When tetragonal FeIr2Pt (I-4m2, #119) is calculated with DFT-r2SCAN, the density of states at the Fermi level is 0.62 per eV per atom.
When tetragonal Pt12ZnSb3 (P4/mmm, #123) is calculated with DFT-r2SCAN, the volume-specific absorption cross-section σ_abs/V of a small sphere in H₂O (400–700 nm) is 7.9 μm²/μm³ and the volume-specific absorption cross-section σ_abs/V of a small sphere in H₂O (700–1350 nm) is 2.6 μm²/μm³.
We ran r2SCAN+rVV10 on ZrSe2 (I4/m) (remark: elastically unstable) and found that its volumetric mass density is 4.57 g/cm^3. In the lab, ZrSe2 (P-3m1) shows a density of 5.47 g/cm³.
When Sc2PtAl3 (R-3m) is calculated with DFT-r2SCAN, the interband part of Im ε(ω) at a photon energy of 0.5 eV is 77, the interband part of Im ε(ω) at a photon energy of 0.75 eV is 48, the interband part of Im ε(ω) at a photon energy of 1 eV is 33, the interband part of Im ε(ω) at a photon energy of 1.25 eV is 22, the interband part of Im ε(ω) at a photon energy of 1.5 eV is 24 and the interband part of Im ε(ω) at a photon energy of 2 eV is 17.